DFT results

Sr3YCoO6 (space group R-3c), (01-12) surface, ending in half a plane of Co over O by r2SCAN+U -> surface energy σ 1.83 J/m²
TaSnS2 (space group P63/mmc), (10-11) slab, outermost layer half a plane of Sn, subsurface S by r²SCAN -> surface energy σ 1.07 J/m²
VTa2O6 (space group P42/mnm), (110) slab, outermost layer 2 O, subsurface O by r2SCAN+U -> surface energy σ 1.23 J/m²
Pt5La (space group P6/mmm), (10-11) slab, outermost layer half a plane of Pt, subsurface Pt and LaPt2 by r²SCAN -> surface energy σ 1.84 J/m²
Ga3Pd7 (space group C2/m), (11-2) slab, outermost layer Pd2Ga, subsurface Pd by r²SCAN -> surface energy σ 1.36 J/m²
PtZnSbO6 (space group P-31c), (10-12) slab, outermost layer 2 O, subsurface 2 O and PtSb by r²SCAN -> surface energy σ 1.01 J/m²
Bi2ZnBa2 (space group Ibam), (130) slab, outermost layer Ba, subsurface Bi and BaBi by r2SCAN+rVV10 -> surface energy σ 0.54 J/m²
ordered In0.125Ga0.875As (space group F-43m), (100) slab, outermost layer half a plane of Ga, subsurface 4 As by r²SCAN -> surface energy σ 0.89 J/m²
UOSe (uranium oxyselenide) (space group P4/nmm), (103) slab, outermost layer Se, subsurface U by r²SCAN -> surface energy σ 0.76 J/m²
Y4Rh3Zn (space group Pmmm), (011) surface, ending in half a plane of YZn over YRh by r²SCAN -> surface energy σ 1.44 J/m²
BiTi2 (space group I4/mmm), (101) slab, outermost layer half a plane of Ti, subsurface Bi by r²SCAN -> surface energy σ 1.38 J/m²
AgCuPSe4 (space group I-4), (100) surface, ending in Se over Se and AgCuP by r2SCAN+rVV10 -> surface energy σ 0.28 J/m²
AlHg2CuTe4 (space group Pmn21), (110) slab, outermost layer Al, subsurface Te by r2SCAN+rVV10 -> surface energy σ 0.36 J/m²
SiO2 (space group Fd-3m), (111) surface, ending in half a plane of O over Si by r²SCAN -> surface energy σ 1.86 J/m² [observed: SiO2 (phase not stated): mean surface energy 0.3 J/m²]
EuCsS2 (space group R-3m), (10-11) slab, outermost layer half a plane of Cs, subsurface S by r2SCAN+rVV10 -> surface energy σ 0.57 J/m²
BaNi2V2O8 (barium nickel vanadate) (space group R-3), (0001) slab, outermost layer half a plane of Ba, subsurface O by r2SCAN+U -> surface energy σ 0.58 J/m²
Y3CeS6 (space group P21/m), (001) slab, outermost layer S, subsurface YS by r²SCAN -> surface energy σ 0.97 J/m²
Sr5As4 (space group Cmce), (100) slab, outermost layer As, subsurface 2 Sr by r2SCAN+rVV10 -> surface energy σ 0.82 J/m²
BaSrPd2P2 (space group P-3m1), (10-10) surface, ending in P (out of PdP) over Pd (out of PdP) and BaSr by r²SCAN -> surface energy σ 1.12 J/m²
Zn2BaSi2O7 (space group Cmcm), (001) slab, outermost layer half a plane of Zn, subsurface 2 O by r²SCAN -> surface energy σ 0.99 J/m²
MoCrGa2O6 (space group C2/c), (001) slab, outermost layer 3 O, subsurface Ga by r2SCAN+U -> surface energy σ 1.72 J/m²
CdAg2SiSe2S2 (space group C2), (100) slab, outermost layer half a plane of Ag, subsurface Se by r²SCAN -> surface energy σ 0.28 J/m²
Pt2YSi (space group Pnma), (101) slab, outermost layer Y, subsurface Y and Pt2Si by r²SCAN -> surface energy σ 1.44 J/m²
Cu2Al3 (space group P-3m1), (11-20) surface, ending in Cu2Al3 over Cu2Al3 by r²SCAN -> surface energy σ 1.08 J/m²